First-principles data

## BCl3 (No. 176), under an applied pressure of 8 GPa
DFT-LDA results
computed lowest direct band-gap energy E_dir: 3.372 eV

## Mg6Zn4Se2TeS7 (Pm)
B3LYP results
computed lowest direct band-gap energy E_dir: 2.336 eV

## vacancy-ordered double perovskite Rb2SeBr6, +2.4% axial strain in the [111] direction
HSE06 hybrid DFT results
computed lowest direct band-gap energy E_dir: 2.911 eV
hole effective mass mh* harmonically averaged over directions: 1.915 mₑ
E(ε) − E(0): 0.763 meV per atom
stress along the uniaxial loading direction (positive for tension): 0.331 GPa

## AgAlO2 (P63/mmc), +4.5% shear strain between [0001] and [11-20]
PBEsol+D3(BJ) results
computed lowest direct band-gap energy E_dir: 2.563 eV

## Ta2NbSbO10 (No. 6), (010) biaxial strain, ε = +3%
PBE0@PBE results
computed lowest direct band-gap energy E_dir: 4.498 eV

## Cd7Se3Te4 (No. 160), at the lattice parameters of Cd7S3Te4
mBEEF results
computed lowest direct band-gap energy E_dir: 0.746 eV

## C5H4F2OS2 (No. 15), (100) biaxial strain, ε = +1.5%
r2SCAN+rVV10 results
computed lowest direct band-gap energy E_dir: 3.505 eV

## KTlC2O6 (No. 148)
HSE06 hybrid DFT results
computed lowest direct band-gap energy E_dir: 4.225 eV
optical transition energy (median): 10.28 eV